Relaxed structures from a DFT study of Se on Si's site at the Lomer edge dislocation in Si (Fd-3m)

They can include metastable forms and reference structures, such as a clean host or a free molecule. Learned potentials proposed many of the starting structures, and made any amorphous part.

The defect in the dipole's cell (SeSi559, charge +1, net moment 1 μB), relaxed in r2SCAN:
560
Lattice="19.118 -19.3038 -1.9265 19.1181 19.3038 1.9234 0 0 15.3992" pbc="T T T"
Si 19.2 -17.25 -0.002
Si 21.216 -15.866 -0.003
Si 17.393 -15.841 -0.001
Si 15.896 -11.678 0.001
Si 19.628 -11.739 -0.003
Si 23.469 -11.733 -0.004
Si 12.119 -11.557 0.003
Si 25.449 -10.369 -0.004
Si 10.193 -10.287 -0.003
Si 14.05 -10.296 -0.005
Si 17.785 -10.316 -0.003
Si 21.552 -10.344 -0.004
Si 8.273 -6.47 -0.001
Si 12.115 -6.469 -0.002
Si 15.825 -6.309 -0.003
Si 19.53 -6.193 -0.004
Si 23.396 -6.165 -0.004
Si 27.349 -6.035 -0.004
Si 31.274 -6.035 -0.004
Si 10.193 -5.236 -0.003
Si 6.489 -5.022 -0.002
Si 13.898 -5.021 -0.003
Si 17.578 -4.815 -0.004
Si 21.395 -4.805 -0.004
Si 25.289 -4.738 -0.004
Si 33.334 -4.738 -0.004
Si 29.312 -4.573 -0.003
Si 9.003 -1.243 -0.003
Si 11.385 -1.243 -0.002
Si 5.409 -0.765 -0.002
Si 14.977 -0.764 -0.003
Si 1.538 -0.71 -0.002
Si 18.848 -0.709 -0.004
Si 22.721 -0.668 -0.004
Si 35.903 -0.668 -0.006
Si 26.657 -0.54 -0.01
Si 31.965 -0.54 -0.011
Si 18.85 -18.593 1.922
Si 17.583 -14.485 1.923
Si 21.396 -14.496 1.922
Si 19.534 -13.105 1.922
Si 23.397 -13.135 1.921
Si 15.831 -12.992 1.924
Si 10.194 -9.009 1.925
Si 14.047 -9.011 1.921
Si 17.784 -8.982 1.922
Si 21.552 -8.954 1.921
Si 25.449 -8.933 1.921
Si 29.311 -8.926 1.921
Si 8.261 -7.746 1.923
Si 12.126 -7.745 1.922
Si 15.892 -7.624 1.921
Si 19.628 -7.56 1.921
Si 23.47 -7.567 1.921
Si 27.375 -7.482 1.921
Si 10.194 -3.991 1.923
Si 6.583 -3.721 1.923
Si 13.805 -3.72 1.922
Si 17.388 -3.46 1.921
Si 21.215 -3.435 1.92
Si 25.164 -3.338 1.918
Si 33.459 -3.337 1.917
Si 29.311 -3.11 1.921
Si 8.505 -2.477 1.922
Si 11.882 -2.477 1.923
Si 4.985 -2.098 1.923
Si 15.402 -2.097 1.922
Si 19.198 -2.052 1.922
Si 23.056 -2.019 1.921
Si 35.567 -2.019 1.921
Si 27.062 -1.89 1.922
Si 31.56 -1.889 1.921
Si 7.939 1.895 1.923
Si 12.449 1.895 1.922
Si 3.938 2.021 1.923
Si 16.449 2.022 1.922
Si 20.305 2.053 1.922
Si 24.095 2.095 1.925
Si 34.527 2.097 1.924
Si 27.611 2.473 1.94
Si 31.012 2.472 1.941
Si 10.193 3.111 1.922
Si 6.043 3.343 1.923
Si 14.343 3.343 1.923
Si 18.289 3.438 1.922
Si 22.111 3.462 1.924
Si 25.691 3.718 1.932
Si 32.93 3.72 1.932
Si 8.257 7.483 1.923
Si 12.13 7.483 1.922
Si 16.036 7.57 1.922
Si 19.876 7.564 1.922
Si 23.608 7.625 1.924
Si 27.386 7.746 1.927
Si 10.193 8.927 1.923
Si 14.056 8.935 1.922
Si 17.952 8.958 1.922
Si 21.72 8.987 1.922
Si 25.455 9.006 1.919
Si 23.681 12.994 1.921
Si 16.109 13.139 1.922
Si 19.975 13.11 1.922
Si 18.11 14.498 1.922
Si 21.927 14.487 1.922
Si 29.312 3.964 1.979
Si 19.201 -17.25 3.847
Si 21.217 -15.866 3.846
Si 17.393 -15.842 3.846
Si 15.896 -11.678 3.847
Si 19.63 -11.738 3.847
Si 23.47 -11.732 3.846
Si 12.128 -11.552 3.847
Si 25.45 -10.368 3.846
Si 10.193 -10.292 3.848
Si 14.052 -10.292 3.847
Si 17.786 -10.317 3.847
Si 21.553 -10.343 3.846
Si 8.273 -6.471 3.848
Si 12.115 -6.471 3.847
Si 15.824 -6.311 3.847
Si 19.53 -6.193 3.846
Si 23.397 -6.164 3.845
Si 27.349 -6.034 3.845
Si 31.274 -6.035 3.845
Si 10.193 -5.238 3.847
Si 6.489 -5.022 3.847
Si 13.898 -5.022 3.847
Si 17.577 -4.817 3.846
Si 21.395 -4.804 3.846
Si 25.289 -4.736 3.844
Si 33.333 -4.736 3.844
Si 29.312 -4.573 3.846
Si 9.003 -1.244 3.847
Si 11.385 -1.244 3.848
Si 5.411 -0.765 3.848
Si 14.976 -0.764 3.847
Si 1.541 -0.71 3.848
Si 18.846 -0.71 3.847
Si 22.718 -0.668 3.847
Si 35.905 -0.667 3.846
Si 26.658 -0.548 3.849
Si 31.964 -0.547 3.849
Si 7.545 0.545 3.848
Si 12.842 0.546 3.847
Si 3.604 0.668 3.848
Si 16.783 0.669 3.847
Si 20.655 0.71 3.847
Si 24.526 0.763 3.85
Si 34.097 0.765 3.848
Si 10.193 4.572 3.847
Si 6.17 4.741 3.847
Si 14.217 4.741 3.847
Si 18.108 4.808 3.847
Si 21.921 4.818 3.848
Si 8.232 6.036 3.848
Si 12.155 6.036 3.847
Si 16.108 6.169 3.847
Si 19.971 6.198 3.847
Si 23.673 6.311 3.848
Si 31.236 6.471 3.849
Si 17.953 10.349 3.847
Si 21.722 10.322 3.847
Si 25.458 10.292 3.845
Si 14.056 10.37 3.847
Si 16.035 11.736 3.847
Si 19.876 11.743 3.847
Si 23.613 11.68 3.844
Si 12.13 11.821 3.847
Si 22.117 15.843 3.847
Si 18.29 15.869 3.846
Si 20.307 17.251 3.847
Si 28.121 1.235 3.854
Si 30.501 1.235 3.856
Si 25.601 5.026 3.852
Si 33.021 5.026 3.851
Si 29.311 5.249 3.87
Si 27.386 6.47 3.85
Si 18.85 -18.593 5.771
Si 17.583 -14.485 5.77
Si 21.396 -14.496 5.771
Si 19.534 -13.105 5.771
Si 23.397 -13.135 5.771
Si 15.831 -12.992 5.771
Si 10.194 -9.009 5.771
Si 14.047 -9.01 5.773
Si 17.784 -8.981 5.771
Si 21.553 -8.952 5.771
Si 25.449 -8.933 5.771
Si 29.311 -8.925 5.771
Si 8.261 -7.746 5.773
Si 12.126 -7.745 5.772
Si 15.893 -7.623 5.773
Si 19.629 -7.559 5.771
Si 23.471 -7.565 5.771
Si 27.375 -7.481 5.771
Si 10.194 -3.992 5.772
Si 6.583 -3.721 5.772
Si 13.805 -3.72 5.772
Si 17.387 -3.46 5.771
Si 21.213 -3.436 5.771
Si 25.159 -3.343 5.771
Si 33.464 -3.342 5.771
Si 29.311 -3.112 5.771
Si 8.505 -2.477 5.772
Si 11.882 -2.477 5.772
Si 4.986 -2.098 5.773
Si 15.401 -2.097 5.771
Si 19.196 -2.053 5.771
Si 23.054 -2.021 5.771
Si 35.569 -2.021 5.77
Si 27.056 -1.899 5.771
Si 31.567 -1.899 5.771
Si 7.939 1.895 5.772
Si 12.448 1.895 5.772
Si 3.939 2.021 5.773
Si 16.448 2.022 5.772
Si 20.304 2.053 5.771
Si 24.097 2.097 5.771
Si 34.525 2.099 5.77
Si 27.616 2.475 5.77
Si 31.006 2.476 5.771
Si 10.193 3.111 5.772
Si 6.044 3.343 5.772
Si 14.342 3.344 5.772
Si 18.288 3.438 5.772
Si 22.111 3.461 5.772
Si 25.695 3.719 5.771
Si 32.927 3.72 5.771
Si 29.31 3.981 5.77
Si 8.257 7.484 5.772
Si 12.13 7.484 5.772
Si 16.035 7.571 5.772
Si 19.874 7.566 5.772
Si 23.608 7.626 5.771
Si 27.377 7.751 5.771
Si 10.193 8.928 5.772
Si 14.055 8.936 5.772
Si 17.951 8.96 5.772
Si 21.719 8.987 5.771
Si 25.452 9.011 5.771
Si 23.682 12.992 5.771
Si 16.108 13.14 5.77
Si 19.974 13.11 5.771
Si 18.11 14.499 5.771
Si 21.928 14.486 5.771
Si 19.2 -17.25 7.696
Si 21.216 -15.866 7.696
Si 17.393 -15.841 7.694
Si 15.896 -11.678 7.694
Si 19.629 -11.738 7.696
Si 23.469 -11.732 7.696
Si 12.119 -11.557 7.691
Si 25.449 -10.368 7.696
Si 10.193 -10.287 7.698
Si 14.05 -10.296 7.699
Si 17.785 -10.316 7.696
Si 21.552 -10.344 7.696
Si 8.273 -6.47 7.697
Si 12.115 -6.469 7.696
Si 15.825 -6.309 7.697
Si 19.53 -6.193 7.697
Si 23.397 -6.164 7.697
Si 27.349 -6.034 7.696
Si 31.274 -6.035 7.696
Si 10.193 -5.236 7.697
Si 6.489 -5.021 7.698
Si 13.899 -5.021 7.697
Si 17.578 -4.815 7.697
Si 21.395 -4.805 7.697
Si 25.29 -4.736 7.697
Si 33.333 -4.736 7.698
Si 29.312 -4.573 7.696
Si 9.003 -1.244 7.697
Si 11.385 -1.244 7.697
Si 5.411 -0.765 7.698
Si 14.976 -0.764 7.696
Si 1.541 -0.71 7.698
Si 18.846 -0.71 7.696
Si 22.718 -0.668 7.696
Si 35.905 -0.667 7.694
Si 26.658 -0.548 7.693
Si 31.964 -0.547 7.692
Si 7.545 0.545 7.697
Si 12.842 0.546 7.697
Si 3.604 0.668 7.698
Si 16.783 0.669 7.696
Si 20.655 0.71 7.696
Si 24.526 0.763 7.693
Si 34.097 0.765 7.692
Si 28.121 1.235 7.686
Si 30.501 1.235 7.687
Si 10.193 4.572 7.697
Si 6.17 4.741 7.697
Si 14.217 4.741 7.697
Si 18.108 4.808 7.696
Si 21.921 4.818 7.695
Si 25.601 5.026 7.69
Si 33.021 5.026 7.69
Si 29.311 5.248 7.671
Si 8.232 6.036 7.697
Si 12.155 6.036 7.697
Si 16.108 6.169 7.697
Si 19.971 6.198 7.696
Si 23.673 6.311 7.694
Si 27.386 6.469 7.692
Si 31.236 6.471 7.692
Si 21.721 10.323 7.696
Si 25.458 10.293 7.697
Si 14.056 10.371 7.697
Si 17.952 10.351 7.697
Si 16.033 11.739 7.697
Si 19.876 11.744 7.697
Si 23.612 11.68 7.698
Si 12.13 11.822 7.697
Si 22.118 15.843 7.696
Si 18.292 15.868 7.697
Si 20.309 17.25 7.696
Si 18.846 -18.593 9.62
Si 17.581 -14.486 9.619
Si 21.394 -14.496 9.621
Si 19.532 -13.105 9.621
Si 23.395 -13.135 9.621
Si 15.834 -12.988 9.62
Si 10.194 -9.004 9.62
Si 14.048 -9.008 9.621
Si 17.783 -8.982 9.622
Si 21.552 -8.954 9.621
Si 25.449 -8.933 9.621
Si 29.311 -8.926 9.621
Si 8.26 -7.743 9.623
Si 12.127 -7.743 9.622
Si 15.894 -7.622 9.622
Si 19.628 -7.56 9.621
Si 23.47 -7.567 9.621
Si 27.375 -7.482 9.621
Si 10.194 -3.99 9.622
Si 6.583 -3.72 9.622
Si 13.805 -3.719 9.622
Si 17.389 -3.459 9.621
Si 21.215 -3.435 9.622
Si 25.163 -3.338 9.624
Si 33.459 -3.337 9.624
Si 29.311 -3.11 9.621
Si 8.505 -2.476 9.622
Si 11.883 -2.476 9.623
Si 4.985 -2.098 9.623
Si 15.402 -2.096 9.621
Si 19.198 -2.051 9.622
Si 23.056 -2.019 9.621
Si 35.567 -2.019 9.62
Si 27.062 -1.89 9.62
Si 31.56 -1.889 9.62
Si 7.939 1.896 9.622
Si 12.448 1.895 9.622
Si 3.938 2.021 9.623
Si 16.449 2.022 9.621
Si 20.304 2.053 9.62
Si 24.095 2.095 9.618
Si 34.527 2.097 9.616
Si 27.61 2.473 9.6
Si 31.012 2.472 9.602
Si 10.193 3.111 9.622
Si 6.044 3.343 9.622
Si 14.343 3.343 9.622
Si 18.289 3.438 9.621
Si 22.111 3.462 9.619
Si 25.691 3.718 9.609
Si 32.93 3.72 9.609
Si 29.312 3.964 9.562
Si 8.257 7.484 9.622
Si 12.13 7.484 9.622
Si 16.036 7.571 9.622
Si 19.876 7.565 9.621
Si 23.609 7.625 9.617
Si 27.387 7.746 9.615
Si 10.193 8.928 9.622
Si 14.056 8.935 9.622
Si 17.952 8.959 9.622
Si 21.719 8.987 9.621
Si 25.455 9.006 9.623
Si 23.68 12.994 9.621
Si 16.108 13.14 9.624
Si 19.974 13.11 9.622
Si 18.11 14.499 9.622
Si 21.927 14.488 9.622
Si 29.312 5.313 11.383
Si 19.183 -17.249 11.546
Si 21.205 -15.866 11.546
Si 17.373 -15.836 11.546
Si 15.895 -11.68 11.547
Si 19.629 -11.739 11.546
Si 23.469 -11.733 11.546
Si 12.121 -11.547 11.547
Si 25.449 -10.368 11.546
Si 10.193 -10.281 11.547
Si 14.053 -10.292 11.547
Si 17.785 -10.317 11.546
Si 21.552 -10.344 11.546
Si 8.273 -6.469 11.547
Si 12.115 -6.468 11.547
Si 15.825 -6.309 11.547
Si 19.53 -6.193 11.546
Si 23.396 -6.165 11.546
Si 27.349 -6.035 11.546
Si 31.274 -6.035 11.546
Si 10.194 -5.236 11.547
Si 6.489 -5.021 11.547
Si 13.899 -5.02 11.547
Si 17.578 -4.815 11.546
Si 21.395 -4.805 11.546
Si 25.289 -4.738 11.546
Si 33.334 -4.738 11.546
Si 29.312 -4.573 11.545
Si 9.003 -1.243 11.547
Si 11.385 -1.243 11.547
Si 5.409 -0.765 11.548
Si 14.977 -0.763 11.547
Si 1.538 -0.709 11.548
Si 18.849 -0.709 11.547
Si 22.72 -0.668 11.547
Si 35.903 -0.668 11.546
Si 7.544 0.546 11.547
Si 12.843 0.546 11.547
Si 3.601 0.668 11.548
Si 16.786 0.669 11.546
Si 20.66 0.711 11.545
Si 24.529 0.766 11.543
Si 34.094 0.767 11.541
Si 28.126 1.25 11.518
Si 30.495 1.251 11.521
Si 10.193 4.572 11.547
Si 6.168 4.741 11.547
Si 14.217 4.741 11.547
Si 18.111 4.808 11.547
Si 21.923 4.817 11.544
Si 25.594 5.021 11.531
Si 33.028 5.022 11.53
Si 8.231 6.036 11.547
Si 12.155 6.036 11.547
Si 16.109 6.168 11.547
Si 19.972 6.198 11.546
Si 23.67 6.315 11.543
Si 17.953 10.349 11.547
Si 21.722 10.322 11.546
Si 25.457 10.294 11.545
Si 14.056 10.37 11.547
Si 16.035 11.736 11.547
Si 19.876 11.743 11.547
Si 23.612 11.681 11.546
Si 12.13 11.821 11.547
Si 22.117 15.844 11.547
Si 18.29 15.869 11.548
Si 20.307 17.251 11.546
Si 26.657 -0.54 11.552
Si 31.964 -0.54 11.552
Si 27.363 6.478 11.552
Si 31.259 6.479 11.552
Si 18.846 -18.593 13.472
Si 17.581 -14.486 13.473
Si 21.394 -14.497 13.471
Si 19.532 -13.106 13.471
Si 23.395 -13.135 13.47
Si 15.834 -12.988 13.474
Si 10.194 -9.004 13.474
Si 14.048 -9.008 13.472
Si 17.784 -8.982 13.471
Si 21.552 -8.954 13.471
Si 25.449 -8.934 13.47
Si 29.311 -8.927 13.47
Si 8.26 -7.743 13.472
Si 12.127 -7.743 13.472
Si 15.894 -7.622 13.471
Si 19.628 -7.56 13.471
Si 23.47 -7.568 13.47
Si 27.375 -7.483 13.47
Si 10.194 -3.991 13.472
Si 6.583 -3.72 13.472
Si 13.805 -3.72 13.472
Si 17.388 -3.459 13.471
Si 21.214 -3.436 13.471
Si 25.16 -3.341 13.47
Si 33.464 -3.34 13.47
Si 29.312 -3.112 13.471
Si 8.505 -2.476 13.472
Si 11.883 -2.476 13.472
Si 4.985 -2.098 13.473
Si 15.402 -2.096 13.471
Si 19.198 -2.052 13.471
Si 23.056 -2.021 13.471
Si 35.568 -2.021 13.47
Si 27.058 -1.893 13.47
Si 31.564 -1.895 13.47
Si 7.936 1.896 13.472
Si 12.451 1.896 13.472
Si 3.93 2.022 13.472
Si 16.456 2.022 13.471
Si 20.32 2.053 13.471
Si 24.123 2.093 13.471
Si 34.496 2.095 13.47
Si 27.564 2.413 13.47
Si 31.049 2.422 13.471
Si 10.193 3.111 13.472
Si 6.04 3.344 13.472
Si 14.346 3.344 13.472
Si 18.299 3.438 13.471
Si 22.129 3.467 13.471
Si 25.7 3.752 13.471
Si 32.919 3.754 13.47
Se 29.305 4.031 13.47
Si 8.257 7.484 13.472
Si 12.13 7.484 13.472
Si 16.036 7.57 13.472
Si 19.876 7.564 13.471
Si 23.609 7.623 13.471
Si 27.384 7.757 13.471
Si 10.193 8.927 13.472
Si 14.056 8.935 13.472
Si 17.952 8.959 13.472
Si 21.72 8.987 13.471
Si 25.451 9.01 13.471
Si 23.681 12.994 13.471
Si 16.109 13.139 13.472
Si 19.975 13.11 13.472
Si 18.11 14.498 13.472
Si 21.927 14.487 13.471
Si 7.544 0.545 15.397
Si 12.843 0.546 15.397
Si 3.601 0.668 15.398
Si 16.786 0.669 15.396
Si 20.66 0.711 15.397
Si 24.53 0.766 15.398
Si 34.095 0.767 15.398
Si 28.127 1.25 15.421
Si 30.495 1.251 15.421
Si 10.193 4.572 15.397
Si 6.169 4.741 15.397
Si 14.218 4.741 15.397
Si 18.111 4.808 15.396
Si 21.923 4.817 15.398
Si 25.594 5.021 15.41
Si 33.029 5.022 15.41
Si 8.231 6.036 15.397
Si 12.155 6.036 15.397
Si 16.109 6.168 15.397
Si 19.972 6.198 15.396
Si 23.67 6.315 15.398
Si 27.364 6.477 15.389
Si 31.259 6.479 15.389
Si 17.953 10.349 15.397
Si 21.722 10.322 15.396
Si 25.457 10.294 15.396
Si 14.056 10.37 15.397
Si 16.035 11.736 15.397
Si 19.876 11.743 15.396
Si 23.611 11.681 15.395
Si 12.129 11.821 15.397
Si 22.117 15.844 15.396
Si 18.292 15.868 15.397
Si 20.308 17.251 15.396
Si 29.313 5.312 15.557
